DFT results

DFT (PBEsol) run on K2PtH4 (space group I4/mmm), -0.8% uniaxial strain along [100] finished: min. optical phonon freq. at Γ (imag. as negative) = 94.36 cm⁻¹, average ε∞ = 2.967, directionally averaged long-wavelength refractive index = 1.722
DFT (PBEsol) run on InB2AlP4 (space group Amm2), -1% uniaxial strain along [001] finished: lattice parameter along the a axis = 3.525 Å, b-axis length = 7.051 Å, cell length c = 21.27 Å, ρ = 3.610 g/cm^3, average nearest-neighbor distance ⟨dNN⟩ = 2.130 Å, d_min(B–first shell) = 2.024 Å
DFT (r2SCAN) run on SrCaSn2O6 (space group No. 44) finished: E_form = -2.50 eV atom⁻¹
DFT (PBE) run on Ag11CuSn4 (space group No. 38), +1.6% isotropic strain within the (001) plane finished: distance from Sn to its farthest first-shell neighbor = 3.108 Å, strain perpendicular to the (001) plane = -2.168 %
DFT (PBE) run on HfSn3S8 (space group R-3m) finished: computed band gap = 0.72 eV
SevenNet-0 (machine-learned potential) run on MgZnSn2O6 (space group No. 146) finished: C44 = 38.57 GPa, νH = 0.340, polycrystalline longitudinal elastic wave velocity vl = 5.961 km/s, transverse acoustic velocity vT in polycrystalline form = 2.932 km/s, Debye temperature derived from elastic moduli = 430.2 K
DFT (r2SCAN) run on RuPdGe2 (space group No. 31), -1.5% isotropic strain within the (100) plane finished: computed band gap = 0.00 eV
DFT (PBE) run on HfVGeO6 (space group No. 156), P = 10 GPa finished: total magnetic moment per atom = 0.11 Bohr magnetons per atom
DFT (PBE) run on BaCaSi4 (space group P-3m1) (remark: without LO-TO splitting) finished: highest-frequency Γ mode without LO–TO splitting = 410 cm⁻¹
DFT (PBE) run on wurtzite-derived zinc silicon nitride, ε_[010] = +1.5%, uniaxial finished: distance from Si to its farthest first-shell neighbor = 1.769 Å, average transverse strain = -0.372 %
DFT (r2SCAN) run on Sc3V3Tl2C2 (space group No. 115) (remark: doubtful) finished: average volume per atom = 16.4 A^3/atom
DFT (LDA) run on tin(IV) sulfide, two-dimensional crystal, biaxially strained in plane by +1.5% finished: IP = 6.99 eV